Computed values

compound  system  theory  remark  core-level Cu 2p3/2 binding-energy shift (relative to the substrate's own line) [eV]
clean Cu2O(111) surface  surface Cu atom (bonded to 2 H and O, and to C of the adsorbate; 0.6 Å below the adsorbate-free surface's top heavy atom) beside reacted AlMe2(OiPr) (split into C4H10AlO (on Cu and O) and CH3 (on O)), coverage 0.81 per nm²  HSE06 ΔSCF on r²SCAN+rVV10 geometries  its lab check passed, but had no case like this; another termination may be more stable; the surface is metastable, as it has a lower form; includes a rearrangement of the slab; other products may be lower; less sure for a transition metal in a compound  0.76